Computed values

Q: What does B2GP-PLYP-D3(BJ)//ωB97X-D3(BJ) give for gaseous AlMe2I (name: iododimethylaluminium)?
A: The vertical ionization energy is 9.37 eV and the adiabatic ionization energy is 9.02 eV.